Relaxed structures from a DFT study of the aqueous cleavage of the Ga-N bond of Ga(OH)2(H2O)-NHGa(OH)2(H2O) (a cluster model of GaN) by HF with H3O⁺; 3 further explicit waters, its parts already together

They can include metastable forms and fragments. Learned potentials proposed many of the starting structures.

An intermediate (1 F, 2 Ga, 19 H, 1 N and 10 O atoms, charge +1, singlet), relaxed in B3LYP-D4 in a continuum of water:
33
pbc="F F F"
O 1.203 1.02 2.32
Ga -0.534 0.475 1.86
O -0.76 -1.385 1.822
O -1.879 1.256 2.835
N -0.471 0.782 -0.072
Ga 0.998 -0.104 -1.127
O 1.987 3.069 0.654
O 0.364 -1.959 -0.514
O 2.375 -0.235 0.391
F 2.259 -0.841 -2.276
O -3.096 -1.687 0.412
O 1.707 1.763 -1.615
O -1.93 -2.091 -1.978
O -0.298 -0.121 -2.762
H 1.432 0.953 3.259
H -0.639 -1.844 2.666
H 1.697 2.423 1.345
H -1.696 2.192 3.008
H -0.448 1.789 -0.258
H 1.39 3.827 0.741
H -0.006 -1.904 0.417
H 3.234 0.145 0.144
H 2.081 0.234 1.238
H -1.019 -0.796 -2.628
H 2.556 1.729 -2.084
H -1.359 0.458 -0.467
H -3.65 -2.404 0.755
H 1.852 2.328 -0.79
H -0.398 -2.256 -1.07
H -2.348 -2.786 -2.507
H -2.482 -1.976 -1.156
H -2.3 -1.663 1.001
H 0.175 -0.39 -3.567

The products' complex (1 F, 2 Ga, 19 H, 1 N and 10 O atoms, charge +1, singlet), relaxed in B3LYP-D4 in a continuum of water:
33
pbc="F F F"
O 1.312 -0.058 0.75
Ga -0.286 -1.32 0.965
O -1.513 0.359 0.858
O -2.141 -2.304 1.248
N -0.242 -1.056 3.002
Ga 0.247 1.99 -1.993
O 1.667 -1.764 -2.385
O 0.203 3.397 -0.789
O 1.691 0.838 -1.714
F 0.299 2.608 -3.712
O 0.217 2.269 1.628
O 0.676 -2.924 1.079
O -0.594 -1.495 -1.031
O -1.27 0.943 -1.731
H 1.126 0.805 1.196
H -1.06 1.123 1.3
H -2.909 -1.847 0.865
H -2.147 -3.198 0.866
H -0.373 -1.956 3.472
H 1.543 -1.917 -3.334
H 0.912 4.039 -0.945
H 1.51 0.207 -0.2
H 2.545 1.293 -1.777
H -0.971 -0.427 3.35
H -1.592 0.66 -0.09
H 0.243 2.811 0.787
H 0.867 -3.298 0.207
H 0.306 2.882 2.372
H -2.019 1.175 -2.3
H -0.909 -0.639 -1.44
H 0.235 -1.732 -1.541
H 1.77 -0.782 -2.282
H 0.656 -0.681 3.322

The reactants' complex (1 F, 2 Ga, 19 H, 1 N and 10 O atoms, charge +1, singlet), relaxed in B3LYP-D4 in a continuum of water:
33
pbc="F F F"
O -1.183 0.286 -1.659
Ga -1.149 -1.263 -0.498
O -2.86 -1.479 0.133
O -0.269 -2.564 -1.461
N -0.027 -0.986 1.078
Ga 0.838 0.756 1.35
O 2.605 -0.091 0.656
O 1.684 1.256 2.895
O 0.958 2.01 -0.154
F -1.497 2.514 -0.584
O 1.345 0.724 -2.448
O -0.974 1.641 1.773
O -2.98 0.016 2.396
O 2.242 -1.625 -1.498
H -0.305 0.43 -2.11
H -3.544 -1.358 -0.543
H -0.652 -2.718 -2.338
H 1.361 -2.095 -1.528
H 0.684 -1.724 1.09
H 3.321 0.538 0.472
H -2.852 -0.592 3.139
H 0.049 2.379 -0.385
H 1.275 1.587 -1.003
H -3.03 -0.561 1.588
H 1.818 -0.131 -2.287
H 1.674 1.089 -3.283
H -0.62 -1.159 1.897
H -1.343 2.056 0.942
H -1.696 1.022 2.097
H 1.096 1.786 3.452
H -1.412 1.188 -1.224
H 2.528 -0.682 -0.148
H 2.915 -2.249 -1.806

The reactants' complex (1 F, 2 Ga, 19 H, 1 N and 10 O atoms, charge +1, singlet), relaxed in B3LYP-D4 in a continuum of water:
33
pbc="F F F"
O -2.336 1.159 0.271
Ga -1.347 0.92 1.851
O -1.91 1.911 3.291
O -1.157 -0.873 2.344
N 0.453 1.276 1.146
Ga 1.049 0.029 -0.303
O -1.259 -3.008 -1.112
O 1.017 -1.489 1.025
O 1.858 -1.278 -1.62
F 1.257 -3.461 -0.605
O 1.136 1.466 -1.727
O -1.066 2.848 -1.466
O 3.049 0.44 0.106
O -0.747 -0.42 -1.08
H -3.298 1.088 0.362
H -2.095 2.83 3.044
H -1.798 -3.305 -0.364
H -1.964 -1.397 2.241
H 1.126 1.215 1.917
H -0.333 -3.313 -0.911
H 0.16 -1.433 1.557
H 1.663 -2.242 -1.322
H 1.514 -1.179 -2.523
H -1.505 0.096 -0.677
H -1.625 2.302 -0.856
H 0.507 2.242 0.813
H 0.299 2.041 -1.703
H -1.589 2.953 -2.275
H 1.064 -2.375 0.561
H 3.311 0.456 1.043
H 3.662 -0.173 -0.335
H 1.892 2.069 -1.639
H -0.99 -1.396 -1.057
